First-principles data

dual cation-doped m-HfO2 (P21/c) with Al on 6.25% and Ce on 3.12% of cation sites and charge-compensating vacancies on 1.56% of O sites, stress-free, one quasi-random Hf29Al2CeO63 cell by r²SCAN → mean static permittivity (at fixed strain) 18.4, lowest principal static permittivity (at fixed strain) 15.8, middle principal static permittivity (at fixed strain) 19.5, highest principal static permittivity (at fixed strain) 20.0
vacancy-compensated Ba-doped Pca2₁ Hf0.5Zr0.5O2, Ba on 3.12% of cation sites and vacancies on 1.56% of O sites, stress-free, one quasi-random Zr16Hf15BaO63 cell by GGA-PBEsol → mean static permittivity (at fixed strain) 24.7, static permittivity along the long axis a (at fixed strain) 21.8, static permittivity along b (at fixed strain) 26.3, static permittivity along the polar axis c (at fixed strain) 25.8
Ta,N-codoped polar orthorhombic Hf0.5Zr0.5O2 (Pca2₁) with Ta on 6.25% of cation sites and N on 3.12% of anion sites, stress-free, one quasi-random Hf15Zr15Ta2O62N2 cell by LDA → mean static permittivity (at fixed strain) 23.4, static permittivity along the long axis a (at fixed strain) 20.7, static permittivity along b (at fixed strain) 25.7, static permittivity along the polar axis c (at fixed strain) 23.7
tetragonal (P42/nmc) HfO2 doped with 12.5 cation% Si clustered on neighboring cation sites, stress-free, Hf28Si4O64 cell by LDA (remark: the same calculation in r2SCAN+rVV10 missed its lab check; the tetragonal cell is distorted, and is tetragonal only on average) → mean static permittivity (at fixed strain) 31.3, lowest principal static permittivity (at fixed strain) 19.6, middle principal static permittivity (at fixed strain) 31.8, highest principal static permittivity (at fixed strain) 42.5
tetragonal (P42/nmc) ZrO2 with Ti on 12.5% of the cation sites, clamped to the polar phase's (111) plane at +2% biaxial strain, in its own lowest orientation, one quasi-random Zr28Ti4O64 cell by r2SCAN+rVV10 (remark: this method missed its lab check; the tetragonal cell is distorted, and is tetragonal only on average; functionals disagree widely) → mean static permittivity (at fixed strain) 69.2, static permittivity normal to the film (at fixed strain, with its fourfold axis at about 55° to the film's normal) 34.2, lowest principal static permittivity (at fixed strain) 18.8, middle principal static permittivity (at fixed strain) 43.0, highest principal static permittivity (at fixed strain) 145.8
vacancy-compensated Ga-doped Pca2₁ HfO2, Ga on 18.8% of cation sites and vacancies on 4.69% of O sites, stress-free, one quasi-random Hf26Ga6O61 cell by HSE06 → mean static permittivity (at fixed strain) 21.4, static permittivity along the long axis a (at fixed strain) 19.3, static permittivity along b (at fixed strain) 22.2, static permittivity along the polar axis c (at fixed strain) 22.8
m-phase (P21/c) HfO2 containing 12.5 at.% Y on a cation basis and compensating V_O on 3.12% of the O sites, with Y successively filling adjacent cation planes parallel to (001) of the polar phase, stress-free, Hf28Y4O62 cell by r²SCAN → mean static permittivity (at fixed strain) 20.0, lowest principal static permittivity (at fixed strain) 17.2, middle principal static permittivity (at fixed strain) 18.8, highest principal static permittivity (at fixed strain) 24.1
Sn-doped CaTiO3 perovskite (3 Sn replacing Ti per 8 f.u.), one quasi-random cell, stress-free, space group P1, pseudocubic axes a ≤ b ≤ c, single domain at 0 K and fixed strain by LDA (remark: the same calculation in r2SCAN+rVV10 missed its lab check; the cell is polar, so this may be a frozen ferroelectric's response; r2SCAN+rVV10 overestimates undoped CaTiO3's permittivity) → mean static permittivity 86.6, static permittivity along a 105, static permittivity along b 107, static permittivity along c 47.3
tetragonal (P42/nmc) Hf0.5Zr0.5O2 with La on 6.25% of the cation sites, Ga on 6.25% of the cation sites and compensating vacancies on 3.12% of the O sites, stress-free, one quasi-random Hf14Zr14La2Ga2O62 cell by HSE06 (remark: the same calculation in r2SCAN+rVV10 missed its lab check; the tetragonal cell is distorted, and is tetragonal only on average; the cell is held, and may deform if free) → mean static permittivity (at fixed strain) 32.1, lowest principal static permittivity (at fixed strain) 25.4, middle principal static permittivity (at fixed strain) 32.3, highest principal static permittivity (at fixed strain) 38.8
Pca2₁ ZrO2 with Ge on 6.25% of cation sites, the dopants filling neighbouring cation planes one after another along b, stress-free, Zr30Ge2O64 cell by r²SCAN (remark: the polar phase is strongly distorted; the cell is held, and may deform if free; linear only in small fields; functionals disagree widely) → mean static permittivity (at fixed strain) 55.9, static permittivity along the long axis a (at fixed strain) 29.2, static permittivity along b (at fixed strain) 40.9, static permittivity along the polar axis c (at fixed strain) 97.7
tetragonal (P42/nmc) Hf0.5Zr0.5O2 with Sc on 18.8% of the cation sites and compensating vacancies on 4.69% of the O sites, stress-free, one quasi-random Hf13Zr13Sc6O61 cell by GGA-PBEsol (remark: the same calculation in r2SCAN+rVV10 missed its lab check; the tetragonal cell is distorted, and is tetragonal only on average; nearer to cubic than to tetragonal) → mean static permittivity (at fixed strain) 33.3, lowest principal static permittivity (at fixed strain) 27.5, middle principal static permittivity (at fixed strain) 32.5, highest principal static permittivity (at fixed strain) 39.9
tetragonal P42/nmc ZrO2 with Ti substituting 6.25% of the cations, clamped to the polar phase's (111) plane at +2% biaxial strain, in its own lowest orientation, one quasi-random Zr30Ti2O64 cell by GGA-PBEsol (remark: the same calculation in r2SCAN+rVV10 missed its lab check; the tetragonal cell is distorted, and is tetragonal only on average) → mean static permittivity (at fixed strain) 51.1, static permittivity normal to the film (at fixed strain, with its fourfold axis at about 55° to the film's normal) 34.5, lowest principal static permittivity (at fixed strain) 20.1, middle principal static permittivity (at fixed strain) 43.4, highest principal static permittivity (at fixed strain) 90.0
monoclinic P21/c HfO2 with 3.12% Si substitution on the cation sublattice and 1.56% uncompensated vacancies on the O sublattice, stress-free, one quasi-random Hf31SiO63 cell by LDA (remark: not checked against measurements) → mean static permittivity (at fixed strain) 17.6, mean optical permittivity 5.11, lowest principal static permittivity (at fixed strain) 14.3, middle principal static permittivity (at fixed strain) 18.0, highest principal static permittivity (at fixed strain) 20.6
polar orthorhombic (Pca21) ZrO2 with Mg on 3.12% of the cation sites and compensating vacancies on 1.56% of the O sites, (001) film at -1% biaxial strain, one quasi-random Zr31MgO63 cell by LDA (remark: not checked against measurements) → mean static permittivity (at fixed strain) 24.0, static permittivity normal to the film (at fixed strain) 26.6, mean optical permittivity 5.41, static permittivity along the long axis a (at fixed strain) 20.3, static permittivity along b (at fixed strain) 25.0, static permittivity along the polar axis c (at fixed strain) 26.6
Pca2_1 ZrO2:Al with 6.25% Al on the cation sublattice and 1.56% compensating plus 3.12% uncompensated V_O on the O sublattice, stress-free, one quasi-random Zr30Al2O61 cell by r2SCAN+rVV10 (remark: not checked against measurements) → mean static permittivity (at fixed strain) 25.9, mean optical permittivity 5.41, static permittivity along the long axis a (at fixed strain) 21.2, static permittivity along b (at fixed strain) 27.3, static permittivity along the polar axis c (at fixed strain) 29.2
tetragonal (P42/nmc) ZrO2 with Ce on 6.25% of the cation sites, clamped to the polar phase's (111) plane at -3% biaxial strain, in its own lowest orientation, one quasi-random Zr30Ce2O64 cell by r2SCAN+rVV10 (remark: this method missed its lab check; the tetragonal cell is distorted, and is tetragonal only on average) → mean static permittivity (at fixed strain) 27.3, static permittivity normal to the film (at fixed strain, with its fourfold axis at about 55° to the film's normal) 24.0, lowest principal static permittivity (at fixed strain) 16.9, middle principal static permittivity (at fixed strain) 27.7, highest principal static permittivity (at fixed strain) 37.3